Calculated properties

PBEsol run on MgTiAu4 (space group P4/mmm), (110) surface, 7.2 Å film finished: work function Φ = 4.5 eV
PBEsol run on MnPt2Al (space group P4/mmm), (110) surface, 4.0 Å film (remark: not the ground state) finished: work function Φ = 4.8 eV